Calculated properties

clean silicon(001)-2×1 with its top two layers of germanium, reaction SiHCl3(g) → SiHCl2* + Cl* (dissociative adsorption; the two halves go to the two atoms of one dimer) at whichever two nearby dimer atoms give the lowest path (bare Ge and bare Ge), 2.36 nm² surface cell
functional: r²SCAN+rVV10
transition-state interatomic distance of the Si–Ge bond made in the reaction: 2.68 Å
transition-state interatomic distance of the Cl–Ge bond made in the reaction: 2.54 Å
transition-state interatomic distance of the Si–Cl bond broken in the reaction: 2.20 Å
lower bound on the imaginary vibrational wavenumber of the transition state: 33 cm-1